DFT results

Ti5Rh4Al [P4/mmm, #123]
functional: MACE-MPA-0 (machine-learned potential)
remark: without LO-TO splitting
highest zone-center phonon frequency: 321 cm⁻¹

SiGe4C [I-4m2, #119], under 3 GPa pressure
functional: mBEEF
density of states within about 0.2 eV of the Fermi level: 0.022 states/eV per atom